Computed values

| formula | space group | case | measured | functional | remark | result |
|---|---|---|---|---|---|---|
| PtS2 | R-3m | at p = 6 GPa | - | vdW-DF2 | - | calculated smallest direct gap 0.800 eV |
| HfGeSeTe3 | Cmc21 | at p = 2 GPa | - | rev-vdW-DF2 | doubtful: the gap is so narrow that the bands may be crossed or inverted | calculated smallest direct gap 0.267 eV |
| ordered ZnS0.5Se0.25Te0.25 | P3m1 | +1% strain applied along the [0001] axis | - | HSE06@PBE | - | calculated smallest direct gap 1.032 eV |
| MgAl2SnO6 | P-3m1 | at p = 3 GPa | - | r²SCANh | - | calculated smallest direct gap 1.571 eV; median energy of the optical transitions 12.22 eV |
| Cs3InBr6 | Fm-3m | - | - | hybrid DFT (HSE06) | - | calculated smallest direct gap 4.040 eV |
| ordered Hf0.5Ti0.5MoO5 | P-1 | +1.6% strain applied along the [001] axis | - | RS-DDH | - | calculated smallest direct gap 4.358 eV |
| YLu2TaO7 | Cmcm | +2.25% equibiaxial strain in (001) | - | PBE0 | - | calculated smallest direct gap 5.743 eV |
| Cs2InBiI6 | Fm-3m | +3% biaxial strain in the (111) plane, other dimensions held | - | hybrid DFT (HSE06) | - | calculated smallest direct gap 1.335 eV; energy relative to the unstrained cell 6.982 meV/atom; mean in-plane stress, positive in tension 0.576 GPa |
| Pb6S2SeTe3 | C2/m | (001) biaxial strain, ε_∥ = +1.5%, ε_⊥ = 0 | - | hybrid DFT (HSE06) | - | calculated smallest direct gap 1.137 eV; median energy of the optical transitions 2.790 eV |
| Ba4AgGaO6 | Cmcm | at p = 20 GPa | - | hybrid DFT (HSE06) | - | calculated smallest direct gap 3.262 eV |
| Bi2InS4I | C2/m | -3% biaxial strain in the (001) plane | - | hybrid DFT (HSE06) | - | calculated smallest direct gap 2.165 eV |
| LaCuO3 | Ama2 | - | - | r²SCAN0 | - | calculated smallest direct gap 3.495 eV |
| tetragonal SiS2 | - | at p = 3 GPa | - | hybrid DFT (HSE06) | - | calculated smallest direct gap 3.872 eV; hole mass (harmonic mean over directions) 0.966 m_e |
| CaAlCl5 | C2/c | - | - | HISS | - | calculated smallest direct gap 6.195 eV |
| YSc4AlN6 | P2/m | - | - | hybrid DFT (HSE06) | - | calculated smallest direct gap 1.178 eV |
| Bi3SbSeTe5 | Pm | - | - | HSEsol | - | calculated smallest direct gap 0.519 eV |
| C11H24Cl6Al2Te2 | P-1 | - | - | DD-RSH-CAM | - | calculated smallest direct gap 7.058 eV |
| monoclinic ZnWO4 | - | [001] axis strained by +2%, remaining dimensions unchanged | - | hybrid DFT (HSE06) | - | calculated smallest direct gap 4.465 eV; energy relative to the unstrained cell 3.709 meV/atom; uniaxial stress, positive in tension 5.607 GPa |
| SiC | P3m1 | +1% equibiaxial strain in (11-20) | unstrained SiC (3C, F-43m): smallest direct gap 6.0 eV (298 K) | GW (G0W0 from r²SCAN) | - | calculated smallest direct gap 3.982 eV |
| C8H9BrN2O3 | P-1 | - | - | HSE06+D3 | - | calculated smallest direct gap 4.414 eV |
| CdSn2O2I2 | C2/m | - | - | r²SCAN+rVV10 | - | calculated smallest direct gap 2.066 eV |
| Y2Pt2O5 | P42/m | - | - | hybrid DFT (HSE06) | - | calculated smallest direct gap 3.501 eV |
| BeAs2 | C2/c | at p = 8 GPa | - | hybrid DFT (HSE06) | - | calculated smallest direct gap 1.066 eV; hole mass (harmonic mean over directions) 0.210 m_e |
| M'-type LuTaO4 | - | (100) biaxial strain, ε_∥ = +2%, ε_⊥ = 0 | - | HSEsol | - | calculated smallest direct gap 5.947 eV |
| C16H4Cl4N4 | P-1 | +0.5% equibiaxial strain in (010) | - | r²SCAN+D3(BJ) | - | calculated smallest direct gap 1.731 eV |
| C20H16 | P-1 | - | - | HISS | - | calculated smallest direct gap 4.093 eV |
| ordered In0.75Ga0.25P0.75As0.25 | Cm | same cell size and shape as In3GaP3Sb | - | hybrid DFT (HSE06) | - | calculated smallest direct gap 0.792 eV; median energy of the optical transitions 4.375 eV |
| C2H6Zn | P21/c | on the lattice of C2H6Cd | - | mBJ | - | calculated smallest direct gap 6.239 eV |
| PbHg3SeTe3 | Pmm2 | on the lattice of PbCd3SeTe3 | - | DFT (r2SCAN) | - | calculated smallest direct gap 1.009 eV |
| ordered CdAlSi0.5Ge0.5O4F | C2 | -1.6% strain applied along the [010] axis | - | hybrid DFT (HSE06) | - | calculated smallest direct gap 4.487 eV; energy relative to the unstrained cell 2.194 meV/atom; uniaxial stress, positive in tension -4.003 GPa |
| Si | C2/m | (010) biaxial strain, ε_∥ = +3.6%, ε_⊥ = 0 | unstrained Si (diamond, Fd-3m): smallest direct gap 3.35 eV (0 K, at zone centre) | GW (G0W0 from PBE) | - | calculated smallest direct gap 1.528 eV |
| InSbF6 | C2/m | - | - | hybrid DFT (HSE06) | - | calculated smallest direct gap 4.798 eV |